Simulation summary

crystal	space group	system	functional	remark	result
C2 N2 Nb3 V1	R3m	with the lattice vectors of Hf3VC2N2	optB86b-vdW	-	N(E) within ~0.2 eV of EF 0.519 states/eV per atom
K2TiTeO6	Amm2	-	PBEsol	-	N(E) within ~0.2 eV of EF 0.099 states/eV per atom
Ge1 Pd3 Pt3 Si2	Amm2	under biaxial strain of +2.4% in the (001) plane	rSCAN	-	N(E) within ~0.2 eV of EF 0.202 states/eV per atom; ΔE vs. the undeformed cell 5.747 meV/atom; ⟨σ∥⟩ (tension positive) 2.004 GPa
B2 MgAg	Pm-3m	-	revPBE	-	N(E) within ~0.2 eV of EF 0.295 states/eV per atom; mean Fermi velocity ⟨vF⟩ 12.53 10⁵ m/s
TiAl3-type TaGa3	-	at 9 GPa	PW91	-	N(E) within ~0.2 eV of EF 0.178 states/eV per atom
titanium nitride	-	-	PBEsol	-	N(E) within ~0.2 eV of EF 0.401 states/eV per atom; mean Fermi velocity ⟨vF⟩ 7.385 10⁵ m/s
Ge2 Pb1 Sn1	P-4m2	under biaxial strain of -1.5% in the (110) plane	optB86b-vdW	doubtful	N(E) within ~0.2 eV of EF 0.127 states/eV per atom
Ag1 Cu2 In1	F-43m	-	PBEsol	-	N(E) within ~0.2 eV of EF 0.268 states/eV per atom; mean Fermi velocity ⟨vF⟩ 12.81 10⁵ m/s